Simulation summary

r2SCAN+SOC gives a Cu substitutional on Ru in tetragonal AlRu$_{2}$Si in P4/mmm (1 out of 16) a DOS near E$_{F}$ (about ±0.4 eV) of 0.263 states/eV per atom.

r2SCAN+SOC gives hexagonal Co$_{3}$SiU$_{2}$ in P6$_{3}$/mmc a net magnetic moment μ of 0.31 μB/atom.

SevenNet-0 (machine-learned potential) gives monoclinic CrLiNaSe$_{4}$Ti in P2/m a mean atomic volume of 20.1 Å3/atom.

rVV10 predicts that neutral Ar in an interstitial position in trigonal Br$_{6}$GePb$_{2}$ in P$\bar{3}$1m (27-atom simulation cell, with respect to the elemental phases) has an E$_{form}$ of 0.97 eV.

HSE06 predicts that cubic MgNi$_{2}$Sb (110) in Fm$\bar{3}$m (6.5 Å thin film) has a DOS near E$_{F}$ (about ±0.2 eV) of 0.505 states/eV per atom.

r2SCAN+D3(BJ) gives Be substituting for Sb (site 1 of 3) in hexagonal Sb2Te in P-3m1 (1 in 24) a DOS near E$_{F}$ (about ±0.4 eV) of 0.150 states/eV per atom.

HSEsol gives a (10$\bar{1}$0)-oriented slab of AgHf$_{6}$Sb$_{2}$ (about 13 Å thick, orientation given in the ordered crystal's axes, with titanium in place of the outermost hafnium) a net magnetic moment μ of 0.32 μB/atom.

BEEF-vdW gives monoclinic BHf$_{3}$Se$_{3}$ in P2$_{1}$/m (remark: doubtful: it includes the strain energy of another functional's geometry) a heat of formation of -1.15 eV per atom.

PBEsol gives a (001)-oriented slab of AuSn$_{4}$ (approx. thickness 10 Å, Sb instead of the outermost Sn) a mean nearest-neighbour (NN) spacing of 2.791 angstrom, a height difference Δz between the highest and lowest atoms of 8.586 angstrom and a first-neighbor distance from a substitutional site to the film's host atoms of 2.721 angstrom.

DD-r2SCANH gives a neutral O monovacancy (2-fold site) in orthorhombic Al$_{5}$N$_{3}$O$_{3}$ in Pmm2 (44 atoms/cell) a calculated largest energy gap near the Fermi level of 4.848 eV and a calculated occupied-unoccupied gap of 4.848 eV.

r²SCAN gives an Y substitutional on Ta in A15 AuTa$_{3}$ (1 out of 24) a lattice constant a of 5.234 angstrom, a doped-site bond distance d$_{avg}$, averaged over the 14 nearest neighbours of 3.100 angstrom and a lattice volume change on a per-atom basis of 1.369 %.

r²SCAN predicts that a vanadium substitutional on Nb in L21 AlNbRu$_{2}$ (1 out of 8) has a lattice constant a of 6.132 angstrom, a doped-site bond distance d$_{avg}$, averaged over the 8 nearest neighbours of 2.616 angstrom and a lattice volume change on a per-atom basis of -1.101 %.

PBEsol predicts that the (11-20) surface of Sr6Pt2Au in P-31m (11.1 Å film) has an electron work function of 2.64 eV.

PET-OMat-S (machine-learned potential) gives tetragonal AgMg$_{5}$Zn$_{2}$ in I4/mcm an isotropic shear modulus μ (Hill approximation) of 20.71 GPa, a Young's modulus E in the Hill approximation of 53.84 GPa, an elastic stiffness coefficient c$_{11}$ of 75.41 GPa, an elastic stiffness coefficient c$_{12}$ of 30.94 GPa, an elastic stiffness coefficient c$_{13}$ of 35.64 GPa and an elastic stiffness coefficient c$_{33}$ of 52.50 GPa.

N12 gives orthorhombic CoO$_{3}$Te in Pnma (remark: not the ground state) a heat of formation of -0.85 eV per atom.

PBEsol predicts that hexagonal BaCdOPo in P6$_{3}$mc has a calculated VBM–CBM gap of 0.73 eV.

r²SCAN predicts that a Sb substitutional on S (site 1 of 3) in 6H-SZn (1 out of 24) (remark: doubtful: the moment doesn't fit the electron count, so bands are partly filled on this k-mesh) has a calculated largest energy gap near the Fermi level of 1.267 eV and a calculated occupied-unoccupied gap of 0.000 eV. Experiment gives undoped SZn (6H, P63mc) a band gap of 3.84 eV.

r²SCAN predicts that tetragonal HfO$_{4}$W (110) in I4$_{1}$md (9.6 Å thin film) has an electron affinity of 4.27 eV.

HSE06 gives a Ga substitutional on In in rhombohedral AgInSe$_{2}$ in R$\bar{3}$m (1 out of 7) (remark: doubtful: it includes the strain energy of another functional's geometry) a substitutional energy of 0.35 eV.

HSE06 predicts that the (11-20) surface of Ni3N in P6322 (9.1 Å film) has an electron work function of 4.58 eV.

r²SCAN predicts that a Ta substitutional on Nb in rhombohedral C$_{5}$Hf$_{2}$Nb$_{2}$V in R$\bar{3}$m (1 out of 8) (remark: doubtful: the cells may differ in a second way, such as a distortion that only some of them made, so their differences needn't come from the stated change) has a DOS near E$_{F}$ (about ±0.4 eV) of 0.267 states/eV per atom.

LAK predicts that monoclinic Ge$_{2}$MgNa$_{4}$Se$_{6}$ in C2 (remark: doubtful: it includes the strain energy of another functional's geometry) has a heat of formation of -1.00 eV per atom.

r2SCAN+rVV10 predicts that rhombohedral O$_{12}$Sc$_{6}$Ta in R$\bar{3}$ has a heat of formation of -3.64 eV per atom.

PET-OMat-S (machine-learned potential) predicts that a neutral Y vacancy in SrCa2YSe4 in P2/m (32-atom cell, from the pure elements) has an E$_{form}$ of 0.91 eV.